Calculated properties

2H-tungsten disulphide; optB88-vdW; lowest optical phonon at the zone centre (negative if imaginary) 26.55 cm⁻¹
monoclinic ordered Hf0.75Zr0.25Se2 [P2/m]; HSE06 hybrid DFT; mean distance from the Se site to its 3 nearest neighbours 2.657 Å
orthorhombic GaNiCoZr [Imm2]; DFT (PBEsol); magnetic moment 0.1 μB/atom
tetragonal MnLiCsTe2 [I-4m2], (001) in-plane biaxial strain of +0.8%; HSE06 hybrid DFT (remark: not the ground state); volume 34 Å³/atom
trigonal ordered Rb0.5Na2.5P [P3m1]; HSE06 hybrid DFT; calculated smallest direct gap 0.623 eV; hole mass (harmonic mean over directions) 0.886 m_e
monoclinic Zn2SrCs2Se3S [Cm]; optB86b-vdW (remark: doubtful: it includes the strain energy of another functional's geometry); energy of mixing from Cs2SrZn2Se4 and Cs2SrZn2S4 in the C2/m structure 9.885 meV/atom
monoclinic Ti2Nb2CN3 [P2/m]; r2SCAN meta-GGA; formation energy -1.3 eV/atom
B19 PtV; DFT-LDA; formation energy -0.6 eV/atom
rhombohedral InCdCaNaBr6 [R3]; r2SCAN meta-GGA; lattice constant a 7.585 Å; lattice constant c 19.31 Å; density 3.986 g/cm³; mean distance to the nearest neighbour 2.864 Å
rhombohedral Bi2Au3La3SbH3 [R3]; PET-OMAD-S (machine-learned potential); bulk modulus 65 GPa
tetragonal ordered Ga0.2Al0.8As0.8P0.2 [I-4m2]; GFN1-xTB (tight binding); bulk modulus 65 GPa
tetragonal AgPt4Cd3 [I4/mmm]; PET-OMAD-S (machine-learned potential); bulk modulus 164 GPa